Tl2O3 [R-3c] / r2SCAN / formation energy from the elements: -0.76 eV/atom [experimental value: Tl2O3 (Ia-3): formation enthalpy -93.3 kcal/mol (298 K)]
TaPt5Zn4 [P4/mmm, No. 123] / r2SCAN / formation energy from the elements: -0.65 eV/atom
YBiWO6 [P-31c, No. 163] / r2SCAN / formation energy from the elements: -2.46 eV/atom
In4Ga2Bi [Cmmm] / r2SCAN / formation energy from the elements: 0.06 eV/atom
CrMnP2 [P2_1/m, No. 11] / r2SCAN / formation energy from the elements: -0.55 eV/atom
Co6Ga5Al [Cmmm] / r2SCAN / formation energy from the elements: -0.25 eV/atom
Ni3AsS [Pmc2_1, No. 26] / r2SCAN / formation energy from the elements: -0.32 eV/atom
SrCePd2Sb2 [P-3m1, No. 164] / r2SCAN+rVV10 / formation energy from the elements: -1.09 eV/atom
La2Rh3Bi5 [Cmc21] / r2SCAN+rVV10 / formation energy from the elements: -0.61 eV/atom
K4MgCl6 [R-3c] / r2SCAN+rVV10 / formation energy from the elements: -2.30 eV/atom
BiCr2IrO8 [Cmmm] / r2SCAN+U / formation energy from the elements: -1.58 eV/atom
Pu2AsON [P3m1] / r2SCAN / formation energy from the elements: -2.05 eV/atom